PBE+D4 predicts that body-centered cubic Na has a density of states within about 0.2 eV of the Fermi level of 0.449 states/eV per atom, a mean Fermi velocity of 11.03 10⁵ m/s, a shear modulus (Hill average) of 2.84 GPa, a Young's modulus (Hill average) of 7.59 GPa, an elastic constant C11 of 8.76 GPa and an elastic constant C12 of 7.30 GPa. Experiment gives it a shear modulus of 2.53 GPa, a Young's modulus of 6.8 GPa (bcc, 298 K), a C11 of 7.3 GPa (cubic, single crystal, 298 K, adiabatic) and a C12 of 6.45 GPa (bcc, single crystal, 298 K).

PBE predicts that AuPbO₂ [P6₃/mmc, No. 194] (-0.8% uniaxial strain along [0001]) has a density of states within about 0.2 eV of the Fermi level of 0.367 states/eV per atom, an energy relative to the unstrained cell of 0.405 meV/atom and a uniaxial stress, positive in tension of -0.899 GPa.

LDA predicts that rock-salt ScP has a density of states within about 0.2 eV of the Fermi level of 0.131 states/eV per atom.

LDA (VWN) predicts that Cu3Au-type PdCu₃ (-1% biaxial strain in the (111) plane) has a density of states within about 0.2 eV of the Fermi level of 0.372 states/eV per atom and a mean Fermi velocity of 6.329 10⁵ m/s.